DFT results

## amorphous germanium-antimony-sulfur (44 at.% Ge, 20 at.% Sb and 36 at.% S)
r2SCAN+rVV10 results
remark: a learned potential made the glass
constant-volume specific heat (harmonic approximation, 100 K): 0.229 J g⁻¹ K⁻¹
constant-volume specific heat (harmonic approximation, 150 K): 0.285 J g⁻¹ K⁻¹
constant-volume specific heat (harmonic approximation, 200 K): 0.314 J g⁻¹ K⁻¹
constant-volume specific heat (harmonic approximation, 250 K): 0.331 J g⁻¹ K⁻¹
constant-volume specific heat (harmonic approximation, 300 K): 0.341 J g⁻¹ K⁻¹
constant-volume specific heat (harmonic approximation, 400 K): 0.352 J g⁻¹ K⁻¹

## a-Sn18.5Al10.9Ga6.9O63.7
r2SCAN+rVV10 results
remark: a learned potential made the glass
constant-volume specific heat (harmonic approximation, 100 K): 0.168 J g⁻¹ K⁻¹
constant-volume specific heat (harmonic approximation, 150 K): 0.264 J g⁻¹ K⁻¹
constant-volume specific heat (harmonic approximation, 200 K): 0.342 J g⁻¹ K⁻¹
constant-volume specific heat (harmonic approximation, 250 K): 0.403 J g⁻¹ K⁻¹
constant-volume specific heat (harmonic approximation, 300 K): 0.450 J g⁻¹ K⁻¹
constant-volume specific heat (harmonic approximation, 400 K): 0.510 J g⁻¹ K⁻¹

## amorphous antimony-tellurium-selenium (49 at.% Sb, 29 at.% Te and 22 at.% Se)
r2SCAN+rVV10 results
remark: a learned potential made the glass
constant-volume specific heat (harmonic approximation, 500 K): 0.217 J g⁻¹ K⁻¹
constant-volume specific heat (harmonic approximation, 600 K): 0.217 J g⁻¹ K⁻¹

## nickel-cobalt-tantalum metallic glass (55 at.% Ni, 34 at.% Co and 11 at.% Ta)
DFT (r2SCAN) results
remark: a learned potential made the glass; some cells are partly ordered
constant-volume specific heat (harmonic approximation, 500 K): 0.334 J g⁻¹ K⁻¹
constant-volume specific heat (harmonic approximation, 600 K): 0.337 J g⁻¹ K⁻¹

## a-IGZO (Zn:Ga:In = 41:32:27)
r2SCAN+rVV10 results
remark: a learned potential made the glass
constant-volume specific heat (harmonic approximation, 500 K): 0.513 J g⁻¹ K⁻¹
constant-volume specific heat (harmonic approximation, 600 K): 0.528 J g⁻¹ K⁻¹

## amorphous Al–La–Mg–O–N (25.8 at.% Al, 14.2 at.% La, 3 at.% Mg, 45 at.% O and 12 at.% N)
r2SCAN+rVV10 results
remark: a learned potential made the glass
constant-volume specific heat (harmonic approximation, 500 K): 0.597 J g⁻¹ K⁻¹
constant-volume specific heat (harmonic approximation, 600 K): 0.622 J g⁻¹ K⁻¹

## a-IZO (Zn:In = 79:21)
r2SCAN+rVV10 results
remark: a learned potential made the glass
constant-volume specific heat (harmonic approximation, 100 K): 0.217 J g⁻¹ K⁻¹
constant-volume specific heat (harmonic approximation, 150 K): 0.307 J g⁻¹ K⁻¹
constant-volume specific heat (harmonic approximation, 200 K): 0.374 J g⁻¹ K⁻¹
constant-volume specific heat (harmonic approximation, 250 K): 0.422 J g⁻¹ K⁻¹
constant-volume specific heat (harmonic approximation, 300 K): 0.455 J g⁻¹ K⁻¹
constant-volume specific heat (harmonic approximation, 400 K): 0.495 J g⁻¹ K⁻¹

## amorphous Bi50Pb50 oxide
r2SCAN+rVV10 results
remark: a learned potential made the glass; the cells have voids
constant-volume specific heat (harmonic approximation, 500 K): 0.232 J g⁻¹ K⁻¹
constant-volume specific heat (harmonic approximation, 600 K): 0.236 J g⁻¹ K⁻¹

## iron-cobalt-boron metallic glass (75 at.% Fe, 15 at.% Co and 10 at.% B)
DFT (r2SCAN) results
remark: a learned potential made the glass; some cells are partly ordered
constant-volume specific heat (harmonic approximation, 500 K): 0.463 J g⁻¹ K⁻¹
constant-volume specific heat (harmonic approximation, 600 K): 0.469 J g⁻¹ K⁻¹

## amorphous As33Ag17S50
r2SCAN+rVV10 results
remark: a learned potential made the glass
constant-volume specific heat (harmonic approximation, 500 K): 0.410 J g⁻¹ K⁻¹
constant-volume specific heat (harmonic approximation, 600 K): 0.413 J g⁻¹ K⁻¹

## amorphous Hf59Al36Zr5 oxide
r2SCAN+rVV10 results
remark: a learned potential made the glass
constant-volume specific heat (harmonic approximation, 100 K): 0.128 J g⁻¹ K⁻¹
constant-volume specific heat (harmonic approximation, 150 K): 0.200 J g⁻¹ K⁻¹
constant-volume specific heat (harmonic approximation, 200 K): 0.260 J g⁻¹ K⁻¹
constant-volume specific heat (harmonic approximation, 250 K): 0.306 J g⁻¹ K⁻¹
constant-volume specific heat (harmonic approximation, 300 K): 0.341 J g⁻¹ K⁻¹
constant-volume specific heat (harmonic approximation, 400 K): 0.387 J g⁻¹ K⁻¹

## a-ITZO (In:Zn:Sn = 75:19:6)
r2SCAN+rVV10 results
remark: a learned potential made the glass
constant-volume specific heat (harmonic approximation, 500 K): 0.432 J g⁻¹ K⁻¹
constant-volume specific heat (harmonic approximation, 600 K): 0.443 J g⁻¹ K⁻¹